DFT results

When Ag (Fm-3m) (r2SCAN structure) is calculated with r2SCAN + Boltzmann transport with a constant relaxation time (remark: this method missed its lab check on Hall coefficients for a constant mean free path), the low-field ordinary Hall constant at 295 K (positive if hole-like) is -0.857 ×10⁻¹⁰ m³/C. When B19 Mg₀.₅Cd₀.₅ (DFT-r2SCAN optimised structure, b_0 < a_0 < c_0) is calculated with r2SCAN + Boltzmann transport with a constant relaxation time (remark: this method missed its lab check on Hall coefficients for a constant mean free path), the normal Hall coefficient at 295 K (low field along a, negative for n-type conduction) is 0.496 ×10⁻¹⁰ m³/C, the ordinary low-field Hall coefficient R_H for B ∥ b at 295 K (negative for electrons) is 0.874 ×10⁻¹⁰ m³/C, the ordinary part of the weak-field Hall coefficient at 295 K for H//c (R_H < 0 if electron-like) is 1.96 ×10⁻¹⁰ m³/C and the ordinary Hall effect (OHE) coefficient averaged over orientations at 295 K (weak field, negative for electrons) is 1.11 ×10⁻¹⁰ m³/C. When ε-Au₃In (structure optimized with r2SCAN, axes chosen so that b > c > a) is calculated with r2SCAN + Boltzmann transport with a constant relaxation time (remark: this method missed its lab check on Hall coefficients for a constant mean free path; the mean Hall coefficient's sign depends on the scattering that is assumed), the normal Hall coefficient at 295 K (low field along a, negative for n-type conduction) is -0.424 ×10⁻¹⁰ m³/C, the ordinary low-field Hall coefficient R_H for B ∥ b at 295 K (negative for electrons) is -0.039 ×10⁻¹⁰ m³/C, the ordinary part of the weak-field Hall coefficient at 295 K for H//c (R_H < 0 if electron-like) is 0.118 ×10⁻¹⁰ m³/C and the ordinary Hall effect (OHE) coefficient averaged over orientations at 295 K (weak field, negative for electrons) is -0.115 ×10⁻¹⁰ m³/C. We ran r2SCAN + Boltzmann transport with a constant mean free path on MgAu₂Ga intermetallic (P6₃/mmc, #194) (geometry optimized at the r²SCAN level) (remark: this method missed its lab check; so anisotropic that a polycrystal's value can lie far from the mean) and found that its normal Hall coefficient at 295 K (low field along a, negative for n-type conduction) is 4.17 ×10⁻¹⁰ m³/C, its ordinary part of the weak-field Hall coefficient at 295 K for H//c (R_H < 0 if electron-like) is 0.877 ×10⁻¹⁰ m³/C and its ordinary Hall effect (OHE) coefficient averaged over orientations at 295 K (weak field, negative for electrons) is 3.07 ×10⁻¹⁰ m³/C. We ran PBEsol + Boltzmann transport with a constant relaxation time on Nb₂SnC MAX phase (P6₃/mmc, #194) (geometry optimized at the r²SCAN level) (remark: the same calculation in r2SCAN missed its lab check on Hall coefficients for a constant mean free path; a component's sign depends on the scattering that is assumed) and found that its normal Hall coefficient at 295 K (low field along a, negative for n-type conduction) is -3.25 ×10⁻¹⁰ m³/C, its ordinary part of the weak-field Hall coefficient at 295 K for H//c (R_H < 0 if electron-like) is -0.292 ×10⁻¹⁰ m³/C and its ordinary Hall effect (OHE) coefficient averaged over orientations at 295 K (weak field, negative for electrons) is -2.27 ×10⁻¹⁰ m³/C. When BaZnSn intermetallic (P6₃/mmc, #194) (geometry optimized at the r²SCAN level) is calculated with LAK + Boltzmann transport with a constant mean free path (remark: the same calculation in r2SCAN missed its lab check; the mean Hall coefficient's sign depends on the scattering that is assumed; so anisotropic that a polycrystal's value can lie far from the mean), the normal Hall coefficient at 295 K (low field along a, negative for n-type conduction) is -43.2 ×10⁻¹⁰ m³/C, the ordinary part of the weak-field Hall coefficient at 295 K for H//c (R_H < 0 if electron-like) is 17.2 ×10⁻¹⁰ m³/C and the ordinary Hall effect (OHE) coefficient averaged over orientations at 295 K (weak field, negative for electrons) is -23.0 ×10⁻¹⁰ m³/C. We ran LAK + Boltzmann transport with a constant mean free path on CaGe₂ (calcium germanide) (P6₃mc, #186) (geometry optimized at the r²SCAN level) (remark: the same calculation in r2SCAN missed its lab check; the mean Hall coefficient's sign depends on the scattering that is assumed) and found that its normal Hall coefficient at 295 K (low field along a, negative for n-type conduction) is -122 ×10⁻¹⁰ m³/C, its ordinary part of the weak-field Hall coefficient at 295 K for H//c (R_H < 0 if electron-like) is -53.3 ×10⁻¹⁰ m³/C and its ordinary Hall effect (OHE) coefficient averaged over orientations at 295 K (weak field, negative for electrons) is -99.2 ×10⁻¹⁰ m³/C. When Heusler Ni2HfAl (Fm-3m) (r2SCAN structure) is calculated with r2SCAN + Boltzmann transport with a constant relaxation time (remark: this method missed its lab check on Hall coefficients for a constant mean free path; the mean Hall coefficient's sign depends on the scattering that is assumed), the low-field ordinary Hall constant at 295 K (positive if hole-like) is 0.157 ×10⁻¹⁰ m³/C. We ran LAK + Boltzmann transport with a constant mean free path on SrGa₂ intermetallic (P6/mmm, #191) (geometry optimized at the r²SCAN level) (remark: the same calculation in r2SCAN missed its lab check; the mean Hall coefficient's sign depends on the scattering that is assumed; so anisotropic that a polycrystal's value can lie far from the mean) and found that its normal Hall coefficient at 295 K (low field along a, negative for n-type conduction) is -4.87 ×10⁻¹⁰ m³/C, its ordinary part of the weak-field Hall coefficient at 295 K for H//c (R_H < 0 if electron-like) is 10.4 ×10⁻¹⁰ m³/C and its ordinary Hall effect (OHE) coefficient averaged over orientations at 295 K (weak field, negative for electrons) is 0.213 ×10⁻¹⁰ m³/C. We ran PBEsol + Boltzmann transport with a constant relaxation time on BaMg₂Ge₂ (barium magnesium germanide) (I4/mmm, #139) (geometry optimized at the r²SCAN level) (remark: the same calculation in r2SCAN missed its lab check on Hall coefficients for a constant mean free path; the mean Hall coefficient's sign depends on the scattering that is assumed) and found that its normal Hall coefficient at 295 K (low field along a, negative for n-type conduction) is 1.79 ×10⁻¹⁰ m³/C, its ordinary part of the weak-field Hall coefficient at 295 K for H//c (R_H < 0 if electron-like) is 11.7 ×10⁻¹⁰ m³/C and its ordinary Hall effect (OHE) coefficient averaged over orientations at 295 K (weak field, negative for electrons) is 5.11 ×10⁻¹⁰ m³/C. We ran HSE06 + Boltzmann transport with a constant mean free path on RbC₈ (rubidium carbide) (Fddd, #70) (structure optimized with r2SCAN, axes chosen so that c > b > a) (remark: the same calculation in r2SCAN missed its lab check; so anisotropic that a polycrystal's value can lie far from the mean) and found that its normal Hall coefficient at 295 K (low field along a, negative for n-type conduction) is -13.6 ×10⁻¹⁰ m³/C, its ordinary low-field Hall coefficient R_H for B ∥ b at 295 K (negative for electrons) is 2.01 ×10⁻¹⁰ m³/C, its ordinary part of the weak-field Hall coefficient at 295 K for H//c (R_H < 0 if electron-like) is 1.05 ×10⁻¹⁰ m³/C and its ordinary Hall effect (OHE) coefficient averaged over orientations at 295 K (weak field, negative for electrons) is -3.52 ×10⁻¹⁰ m³/C. When Mg₂Tl intermetallic (P6̄2m, #189) (geometry optimized at the r²SCAN level) is calculated with r2SCAN + SOC + Boltzmann transport with a constant relaxation time (remark: the same calculation in r2SCAN missed its lab check on Hall coefficients for a constant mean free path; a component's sign depends on the scattering that is assumed), the normal Hall coefficient at 295 K (low field along a, negative for n-type conduction) is 0.538 ×10⁻¹⁰ m³/C, the ordinary part of the weak-field Hall coefficient at 295 K for H//c (R_H < 0 if electron-like) is -1.72 ×10⁻¹⁰ m³/C and the ordinary Hall effect (OHE) coefficient averaged over orientations at 295 K (weak field, negative for electrons) is -0.215 ×10⁻¹⁰ m³/C. When vulcanite CuTe (Pmmn, #59) (structure optimized with r2SCAN, axes chosen so that c > b > a) is calculated with r2SCAN + SOC + Boltzmann transport with a constant relaxation time (remark: the same calculation in r2SCAN missed its lab check on Hall coefficients for a constant mean free path; without dispersion, so weakly bound layers or chains may lie too far apart; the lattice has imaginary phonons at 295 K in one or more functionals; so anisotropic that a polycrystal's value can lie far from the mean; numerically unsure, as it hardly conducts in one direction), the normal Hall coefficient at 295 K (low field along a, negative for n-type conduction) is -0.586 ×10⁻¹⁰ m³/C, the ordinary low-field Hall coefficient R_H for B ∥ b at 295 K (negative for electrons) is -2.93 ×10⁻¹⁰ m³/C, the ordinary part of the weak-field Hall coefficient at 295 K for H//c (R_H < 0 if electron-like) is 0.927 ×10⁻¹⁰ m³/C and the ordinary Hall effect (OHE) coefficient averaged over orientations at 295 K (weak field, negative for electrons) is -0.863 ×10⁻¹⁰ m³/C. We ran r2SCAN + SOC + Boltzmann transport with a constant mean free path on ScPt₂In intermetallic (Fm3̄m, #225) (geometry optimized at the r²SCAN level) (remark: the same calculation in r2SCAN missed its lab check; the lattice has imaginary phonons at 295 K in one or more functionals) and found that its low-field ordinary Hall constant at 295 K (positive if hole-like) is 0.214 ×10⁻¹⁰ m³/C. When CaCdPb intermetallic (P6̄2m, #189) (geometry optimized at the r²SCAN level) is calculated with PBEsol + Boltzmann transport with a constant mean free path (remark: the same calculation in r2SCAN missed its lab check; a component's sign depends on the scattering that is assumed), the normal Hall coefficient at 295 K (low field along a, negative for n-type conduction) is -13.7 ×10⁻¹⁰ m³/C, the ordinary part of the weak-field Hall coefficient at 295 K for H//c (R_H < 0 if electron-like) is 2.25 ×10⁻¹⁰ m³/C and the ordinary Hall effect (OHE) coefficient averaged over orientations at 295 K (weak field, negative for electrons) is -8.39 ×10⁻¹⁰ m³/C. We ran HSE06 + Boltzmann transport with a constant mean free path on Y₃AlC₃ (yttrium aluminum carbide) (Pmma, #51) (DFT-r2SCAN optimised structure, b_0 < a_0 < c_0) (remark: the same calculation in r2SCAN missed its lab check; without dispersion, so weakly bound layers or chains may lie too far apart; the mean Hall coefficient's sign depends on the scattering that is assumed; so anisotropic that a polycrystal's value can lie far from the mean) and found that its normal Hall coefficient at 295 K (low field along a, negative for n-type conduction) is 3.68 ×10⁻¹⁰ m³/C, its ordinary low-field Hall coefficient R_H for B ∥ b at 295 K (negative for electrons) is 0.059 ×10⁻¹⁰ m³/C, its ordinary part of the weak-field Hall coefficient at 295 K for H//c (R_H < 0 if electron-like) is -0.708 ×10⁻¹⁰ m³/C and its ordinary Hall effect (OHE) coefficient averaged over orientations at 295 K (weak field, negative for electrons) is 1.01 ×10⁻¹⁰ m³/C. We ran r2SCAN + SOC + Boltzmann transport with a constant mean free path on LuAgSi (P-62m) (r2SCAN structure) (remark: the same calculation in r2SCAN missed its lab check; so anisotropic that a polycrystal's value can lie far from the mean) and found that its normal Hall coefficient at 295 K (low field along a, negative for n-type conduction) is -38.1 ×10⁻¹⁰ m³/C, its ordinary part of the weak-field Hall coefficient at 295 K for H//c (R_H < 0 if electron-like) is 60.9 ×10⁻¹⁰ m³/C and its ordinary Hall effect (OHE) coefficient averaged over orientations at 295 K (weak field, negative for electrons) is -5.08 ×10⁻¹⁰ m³/C. We ran HSE06 + Boltzmann transport with a constant mean free path on YPtSn intermetallic (Pnma, #62) (DFT-r2SCAN optimised structure, b_0 < a_0 < c_0) (remark: the same calculation in r2SCAN missed its lab check; a component's sign depends on the scattering that is assumed; so anisotropic that a polycrystal's value can lie far from the mean) and found that its normal Hall coefficient at 295 K (low field along a, negative for n-type conduction) is 5.71 ×10⁻¹⁰ m³/C, its ordinary low-field Hall coefficient R_H for B ∥ b at 295 K (negative for electrons) is -1.59 ×10⁻¹⁰ m³/C, its ordinary part of the weak-field Hall coefficient at 295 K for H//c (R_H < 0 if electron-like) is 3.01 ×10⁻¹⁰ m³/C and its ordinary Hall effect (OHE) coefficient averaged over orientations at 295 K (weak field, negative for electrons) is 2.38 ×10⁻¹⁰ m³/C. When potarite (PdHg) (P4/mmm) (r2SCAN structure) is calculated with PBEsol + Boltzmann transport with a constant relaxation time (remark: the same calculation in r2SCAN missed its lab check on Hall coefficients for a constant mean free path), the normal Hall coefficient at 295 K (low field along a, negative for n-type conduction) is -0.505 ×10⁻¹⁰ m³/C, the ordinary part of the weak-field Hall coefficient at 295 K for H//c (R_H < 0 if electron-like) is 0.978 ×10⁻¹⁰ m³/C and the ordinary Hall effect (OHE) coefficient averaged over orientations at 295 K (weak field, negative for electrons) is -0.011 ×10⁻¹⁰ m³/C. We ran PBEsol + Boltzmann transport with a constant relaxation time on α-PdBi₂ (C2/m, #12) (structure optimized with r2SCAN, axes chosen so that a > c > b) (remark: the same calculation in r2SCAN missed its lab check on Hall coefficients for a constant mean free path) and found that its ordinary Hall effect (OHE) coefficient averaged over orientations at 295 K (weak field, negative for electrons) is 2.33 ×10⁻¹⁰ m³/C. We ran r2SCAN + Boltzmann transport with a constant mean free path on LaIrSi₃ (lanthanum iridium silicide) (I4mm, #107) (geometry optimized at the r²SCAN level) (remark: this method missed its lab check; the bands' parts of the mean Hall coefficient nearly cancel, so unequal scattering could change even its sign) and found that its normal Hall coefficient at 295 K (low field along a, negative for n-type conduction) is 1.12 ×10⁻¹⁰ m³/C, its ordinary part of the weak-field Hall coefficient at 295 K for H//c (R_H < 0 if electron-like) is 2.74 ×10⁻¹⁰ m³/C and its ordinary Hall effect (OHE) coefficient averaged over orientations at 295 K (weak field, negative for electrons) is 1.66 ×10⁻¹⁰ m³/C. We ran LAK + Boltzmann transport with a constant relaxation time on ullmannite-type PdSbS (geometry optimized at the r²SCAN level) (remark: the same calculation in r2SCAN missed its lab check on Hall coefficients for a constant mean free path; the mean Hall coefficient's sign depends on the scattering that is assumed) and found that its low-field ordinary Hall constant at 295 K (positive if hole-like) is -9.90 ×10⁻¹⁰ m³/C. We ran HSE06 + Boltzmann transport with a constant relaxation time on TaNiP (tantalum nickel phosphide) (Pnma, #62) (DFT-r2SCAN optimised structure, b_0 < a_0 < c_0) (remark: the same calculation in r2SCAN missed its lab check on Hall coefficients for a constant mean free path) and found that its normal Hall coefficient at 295 K (low field along a, negative for n-type conduction) is 9.11 ×10⁻¹⁰ m³/C, its ordinary low-field Hall coefficient R_H for B ∥ b at 295 K (negative for electrons) is 37.3 ×10⁻¹⁰ m³/C, its ordinary part of the weak-field Hall coefficient at 295 K for H//c (R_H < 0 if electron-like) is -25.1 ×10⁻¹⁰ m³/C and its ordinary Hall effect (OHE) coefficient averaged over orientations at 295 K (weak field, negative for electrons) is 7.09 ×10⁻¹⁰ m³/C. When Ca₃Pd₂ intermetallic (R3̄, #148) (geometry optimized at the r²SCAN level) is calculated with LAK + Boltzmann transport with a constant mean free path (remark: the same calculation in r2SCAN missed its lab check; a component's sign depends on the scattering that is assumed), the normal Hall coefficient at 295 K (low field along a, negative for n-type conduction) is 1.06 ×10⁻¹⁰ m³/C, the ordinary part of the weak-field Hall coefficient at 295 K for H//c (R_H < 0 if electron-like) is -3.08 ×10⁻¹⁰ m³/C and the ordinary Hall effect (OHE) coefficient averaged over orientations at 295 K (weak field, negative for electrons) is -0.318 ×10⁻¹⁰ m³/C.